Task: estimate the r²SCAN result for BaPaPO2 [P4mm].
Answer: energy of formation -2.8 eV/atom

Task: estimate the r²SCAN result for CoLi8N3 [C2/m, monoclinic].
Answer: mean electron mass 0.27 m_e